We ran DFT-PBE on a sheet of ordered In0.75Ga0.25S (remark: doubtful) and found that its CBM depth below vacuum is 4.3 eV.
We ran DFT (LDA) on a sheet of Sb4SeSTe4 (Pm) (2 layers) (remark: doubtful) and found that its CBM depth below vacuum is 4.6 eV.
We ran DFT (LDA) on a (010) slab of monoclinic ordered In0.2Ga0.8P0.6As0.4 (Cm) (5.9 Å slab) and found that its CBM depth below vacuum is 5.0 eV.
We ran DFT (LDA) on a (110) slab of cubic LiNaSiH6 (F-43m) (5.0 Å slab) and found that its CBM depth below vacuum is 2.9 eV.
When a (110) slab of tetragonal ordered PbS0.5Se0.5 (P4mm) (18.4 Å slab) is calculated with DFT-PBE, the CBM depth below vacuum is 3.5 eV.
When a (11-20) film of potassium yttrium tetrafluoride (approximately 8 Å thick, indexed in the ordered unit cell, with Na on the outermost K sites) is calculated with DFT-PBE, the CBM depth below vacuum is 1.5 eV.
We ran DFT (LDA) on a sheet of HfS3 (P21/m) (3 layers) and found that its CBM depth below vacuum is 5.2 eV.
When a (110) slab of cubic aluminium antimonide (4.4 Å slab) is calculated with TPSS, the CBM depth below vacuum is 3.7 eV. Experiment gives it an electron affinity of 3.65 eV (single crystal, (110) face, photoelectric threshold minus gap).
When a sheet of ordered In0.5Ga0.5Se is calculated with DFT-HSE06 (remark: doubtful), the CBM depth below vacuum is 4.0 eV.
When a (010) slab of orthorhombic TiAg2BaSe4 (I222) (11.2 Å slab) is calculated with DFT-PBEsol, the CBM depth below vacuum is 4.8 eV.
We ran r2SCAN+rVV10 on a sheet of molybdite (molybdic anhydride) (layer number N = 1) and found that its CBM depth below vacuum is 6.8 eV. Experiment gives MoO3 (Pnma) an electron affinity of 6.4 eV.
We ran DFT-PBE on the (110) surface of Na2CoFeF6 (C2/m) (8.9 Å film) and found that its CBM depth below vacuum is 4.2 eV.